DFT results

r²SCAN gives Ni₅Sc₉Ge₈ (Immm, #71) a bare conduction-electron plasma energy E_p of 2.34 eV, a minimum unscreened plasma energy over polarizations of 1.43 eV, a lowest plasmon frequency of 16.62 eV, an α_s (opaque sample) of 49 %, a daylight transmission at 10 nm thickness of 31 % and a width of the hyperbolic region of 0.00 eV.
r2SCAN+rVV10 predicts that C10H10Cl2CuN2 (P21/c) has a hull distance of 238 meV/atom, a cohesion energy of 4.80 eV per atom and a ρ_calc of 1.83 g/cm³.
r²SCAN gives Zn₂Ag₂Sr (I4/mmm, #139) an incompressibility of 58 GPa.
r²SCAN predicts that Pd₄Ca₅ (C2/m, #12) has a nearest-neighbour spacing d(Pd–Pd) of 2.70 angstrom and a Ca–Pd nearest-neighbor distance of 2.84 angstrom.
r2SCAN+rVV10 shifted to the HSE06 gap gives C₁₂H₁₀Cl₃N₂Sb (P1̄, #2) a 589 nm refractive index for polarization 39° off the c-axis of 1.78, a principal refractive index at 589 nm (44° from b) of 2.07 and a n(589 nm) at 28° from the a axis of 2.46.
r²SCAN gives VO(AsO4) (Pnma) a V 3d electron count per atom (filled states) of 2.9, a centroid of the occupied V 3d PDOS (E_VBM = 0) of -3.51 eV, an As 4s electron count per atom (filled states) of 0.5, a centroid of the occupied As 4s PDOS (E_VBM = 0) of -8.67 eV, an As 4p electron count per atom (filled states) of 1.1 and a centroid of the occupied As 4p PDOS (E_VBM = 0) of -4.87 eV.
r2SCAN+U shifted to the HSE06 gap predicts that PuCeLi₂F₈ (I4̄, #82) has an index of refraction at 589 nm for light polarized perpendicular to the c-axis of 1.52 and a real part of the refractive index for E ∥ c at 589 nm of 1.54.
r2SCAN+U predicts that SnHfNi₂O₆ (R3, #146) has an avg. Bader charge (Ni) of 1.31 e, an avg. Bader charge (Hf) of 2.73 e, an avg. Bader charge (Sn) of 2.58 e and an avg. Bader charge (O) of -1.32 e.